defect chalcopyrite ZnGa$_{2}$S$_{4}$, Zn vacancy defect, growth conditions giving the lowest defect formation energy
functional: r²SCAN with HSE06 band edges
remark: further charges may be stable
formation energy with Fermi level in mid gap: 0.95 eV

monoclinic C$_{12}$H$_{18}$Br$_{4}$ (Cc), substitutional Se impurity at the Br site, Wyckoff 4a, (x, y, z) = (0.29, 0.46, 0.64), μ$_{i}$ fixed by the compound's decomposition products
functional: r²SCAN+rVV10 with HSE06 band edges
formation energy with Fermi level in mid gap: 1.47 eV

monoclinic Zn$_{2}$Si$_{2}$SbAs$_{3}$ (C2), substitutional Tb impurity at the Zn site, growth conditions giving the lowest defect formation energy
functional: r²SCAN with HSE06 band edges
formation energy with Fermi level in mid gap: 2.44 eV

orthorhombic BaCaMgSbP (Cmc2$_{1}$), substitutional La impurity at the Ca site, growth conditions giving the lowest defect formation energy
functional: r²SCAN+rVV10 with HSE06 band edges
formation energy with Fermi level in mid gap: 0.05 eV